Simulation summary

r2SCAN's bands fitted to HSE06's (with spin-orbit coupling) predicts that MgHg3S4 [I-42m] (temperature: 900, bands: hse06, carriers: electrons, doping: 19) has a band gap of the bands used, in HSE06 with spin-orbit coupling of 1.38 eV.